Calculated properties

Calculations on the (110) Fe₂Co₂PtNi surface [P4/mmm] (4.1 Å slab) with DFT-PBEsol (remark: doubtful: it includes the strain energy of another functional's geometry) yield a surface energy σ of 2.49 J/m2. Calculations on Ba2HfZrS6 [P4/mmm] with DFT-PBE yield an atomic volume of 25.4 Å^3/atom.